Calculated properties

| formula | symmetry | method | V/N [Å3/atom] |
|---|---|---|---|
| orthorhombic IrRu2W | Pmm2 | DFT (r2SCAN) | 14.2 |
| trigonal Cs2InRhSe2Te2 | P-3m1 | r²SCAN+rVV10 | 30.3 |